[HSE12s] Zn5S2Te3 (space group I-4m2, No. 119), (100) facet, 4.1 Å thick: calculated Eg (direct) = 2.623 eV
[HSE] Cu3VO6 (space group Cmc21, No. 36): calculated band-gap energy = 2.5 eV
[GGA-PBEsol] La12AgAl3 (space group P4/mmm): electronic density of states near the Fermi level (within about 0.4 eV) = 1.213 states/eV per atom
[HSE] Ga2PdBa2 (space group C2/m, No. 12), (001) facet, 10.6 Å thick: E_vac − EF = 2.4 eV